First-principles data

| compound | symmetry | system | functional | remark | result |
|---|---|---|---|---|---|
| clean germanium (001) surface with a 2×1 reconstruction | - | neutral Te atom on Ge's site, A = 1.28 nm² per surface cell | HSE06-D3(BJ)//r2SCAN+rVV10 | r2SCAN+rVV10 missed its lab check; includes a rearrangement of the surface; may include the trapping of the dopant's carrier | segregation energy from the ninth atomic layer to the top atomic layer (negative if favourable) -3.40 eV |
| fluorine-passivated α-Al2O3(0001) with 15.3 fluorine atoms per nm² | - | ligand transfer F* + TiCl4 → Cl* + TiFCl3, which hands Cl to a top Al atom (originally bonded to 3 O and 3 F; already with 1 Cl in place of as many F), surface area of 1.37 nm² per cell | transition-state theory on ωB97M-V//r2SCAN+rVV10 | r2SCAN+rVV10 missed its lab check on barriers; a higher saddle may lie on the way; a surface atom is also pulled from its site; the products lie above the transition state | log10 of the rate of crossing the barrier in s⁻¹ (from the gas at 1 Torr, per free site, 150 °C) -18.8; log10 of the rate of crossing the barrier in s⁻¹ (from the gas at 1 Torr, per free site, 250 °C) -14.7; log10 of the rate of crossing the barrier in s⁻¹ (from the gas at 1 Torr, per free site, 350 °C) -11.8; log10 of the rate constant of crossing the barrier in s⁻¹ (from the adsorbed state, 150 °C) -11.8; log10 of the rate constant of crossing the barrier in s⁻¹ (from the adsorbed state, 250 °C) -7.0; log10 of the rate constant of crossing the barrier in s⁻¹ (from the adsorbed state, 350 °C) -3.7 |
| Si(111), with one OH on each top Si atom | - | reaction O-H* + Ti(NMe2)4 → O-Ti(NMe2)3* + HNMe2 (first ligand exchange), in-plane supercell area of 1.15 nm² | HSE06-D3(BJ)//r2SCAN+rVV10 | its k-points omit Γ, so the gap may be too wide | computed gap of the thin slab with its surface states (before the step) 1.74 eV; highest occupied level of the slab (before the step, relative to vacuum) -4.92 eV; lowest unoccupied level of the slab (before the step, relative to vacuum) -3.18 eV; computed gap of the thin slab with its surface states (after the step, with any gaseous product gone) 1.74 eV; highest occupied level of the slab (after the step, with any gaseous product gone, relative to vacuum) -4.55 eV; lowest unoccupied level of the slab (after the step, with any gaseous product gone, relative to vacuum) -2.81 eV |
| HfO2(-111) (monoclinic, hydroxylated, 2.3 terminal OH nm⁻² + 2.3 bridging OH nm⁻²) | - | surface O atom (bonded to 2 Hf, and to Al of the adsorbate; 0.7 Å below the adsorbate-free surface's top heavy atom) beside the adsorbed product of the step O-AlMeCl* + H2O → O-AlCl(OH)* + CH4 (earlier: AlMe2Cl monomer binds at O-H and loses Me as CH4), 0.76 nm⁻² coverage | r2SCAN on r2SCAN+rVV10 geometries | the product may have lower forms | Bader charge of O (ground state) -1.43 e; Bader charge of O (with the core hole, counting its charge) -0.83 e |
| gaseous WH4Cl2 | - | - | ωB97X-D3(BJ) | - | dipole moment 0.42 D |
| dissociation of adsorbed N2H4 into adsorbed NH2NH and H on Ru(10-15) with 1.8 preadsorbed ethylbenzene molecules per nm² | - | 1.69 nm² cell, PhEt: ethylbenzene | r2SCAN+rVV10//rev-vdW-DF2 | the same calculation in rev-vdW-DF2 missed its lab check on clean surfaces' barriers; the clean surface's cell may differ in width | energy of the transition state less that on the clean surface, both relative to the gas 0.67 eV |
| gallium(III) nitride | - | Be-Ca pair (Be_{i}–Ca_{Ga}), charge +1, C1 but nearly Cs symmetry, local vibrational mode: the highest of 9 found about its light atoms, mainly a stretch of N-Be | HSE06 at r2SCAN's lattice | further local modes may be missing | harmonic wavenumber 1012 cm-1 |
| a-In-Zn-O (cation ratio In:Zn = 1:2) | - | In atom (bonded to 5 O; to 6 O without the defect; 3.56 Å from the defect) at an O vacancy (charge +2; the missing O was bonded to 2 In and 2 Zn; nearest metals Zn at 1.7 Å, In at 2.2 Å, In at 2.3 Å, Zn at 2.9 Å and Zn at 3.2 Å) | HSE06 on r2SCAN geometries | such values missed their lab check, which had only other elements; a learned potential made the glass | quadrupole coupling C_Q of ¹¹⁵In 243 MHz |
| pristine NiSi(010) in the Pnma setting with b as the smallest lattice parameter | - | intact adsorbed Sn(NMe2)4, 0.44 nm⁻² coverage | r2SCAN on r2SCAN+rVV10 geometries | the thin slab distorts; the surface is metastable, as it has a lower form; at best metastable, as a reacted form is lower | work function with the adsorbate 4.40 eV |
| amorphous mixed oxide of indium, gallium and zinc in the atomic proportions 2:3:1 | - | O atom (bonded to 1 In and 2 Ga; 3.28 Å from the defect) at an O vacancy holding two H (charge +2; as one H on metal and a hydroxyl; the missing O was bonded to 1 In and 2 Ga; nearest metals Ga at 1.9 Å, In at 1.9 Å, Ga at 3.1 Å, Ga at 3.2 Å and Ga at 3.6 Å) | LAK on r2SCAN geometries | such values missed their lab check; a learned potential made the glass; includes a lasting rearrangement of the glass; the sign means little, as η is near 1 | quadrupole coupling C_Q of ¹⁷O -2.67 MHz |
| amorphous mixed oxide of indium, gallium and zinc in the atomic proportions 1:1:2 | - | Zn atom (bonded to 4 O; 3.31 Å from the defect) at an O vacancy with one H 3.1 Å away (charge -1; as H on metal; the missing O was bonded to 1 In, 1 Ga and 2 Zn; the metals nearest to the vacant site are In at 1.7 Å, In at 2.1 Å, Zn at 2.2 Å, Ga at 2.7 Å and Zn at 3.2 Å) | HSE06 on r2SCAN geometries | such values missed their lab check; a learned potential made the glass; metals trap two of the electrons, and in HSE06 such forms are almost never as stable as charge +1; includes a lasting rearrangement of the glass | quadrupole coupling C_Q of ⁶⁷Zn 18.2 MHz |
| diamond(111), with one H on each top C atom, after adsorbing 9.1 O per nm² | - | 0.88 nm² cell | r2SCAN+rVV10 | - | number of broken back bonds in the cell 0 |
| hydroxylated α-cristobalite SiO2(101) (single silanols, 4.9 OH/nm²) | - | band of the O-H stretch of OH bonded to Si (one mode per cell) at the reacting site before the step O-SiMe3* + AlMe3 → O-AlMe2* + SiMe4 (earlier: SiMe3(NMe2) binds at O-H and loses NMe2 as HNMe2), in-plane cell area of 1.6 nm² | r2SCAN+rVV10 | such values missed their lab check in r2SCAN+rVV10 | harmonic wavenumber 3783 cm-1; anharmonic wavenumber (Morse estimate) 3594 cm-1; harmonic wavenumber with D in place of H 2755 cm-1 |
| reaction Ir(MeCp)(cod)* → Ir(cod)* + (MeCp)* on Ir(211) precovered with 1.1 (MeCp) per nm² | - | 1.82 nm² cell, cod: 1,5-cyclooctadiene | RPBE//rev-vdW-DF2 | an adsorbate's ring lies on the surface, and has nearly left its metal | activation barrier from the adsorbed reactant 0.40 eV |
| rhombohedral LAO | R-3c | Mg-F pair (MgAl–FO), lowest formation energy configuration for each q | hybrid DFT (HSE06) | rough, as the host's stress is far from linear; the supercell may bias an open shell's anisotropy; not checked against measurements | transition level above the valence band top at a hydrostatic volume change of -1.5% (+2/+1) 0.068 eV; transition level above the valence band top at a hydrostatic volume change of +1.5% (+2/+1) 0.121 eV; transition level above the valence band top at +2% biaxial strain in the (001) plane (+2/+1) 0.138 eV; transition level above the valence band top at -1% strain under uniaxial stress along [100] in the most favourable orientation (+2/+1) 0.006 eV; transition level above the valence band top at +1% strain under uniaxial stress along [100] in the most favourable orientation (+2/+1) 0.079 eV |
| RuO4 adsorption on OH- and H-covered Ge(100)-2×1, one OH and one H per dimer, all OH on the same side of the row | - | molecular adsorption, coverage 0.78 nm⁻² | r2SCAN+rVV10 | the gap nearly closes, so it's sensitive to the cell and method; at best metastable, as a reacted form is lower in r2SCAN+rVV10 | net Bader charge on the adsorbate -0.31 e; vacuum level shift on adsorption 0.47 eV |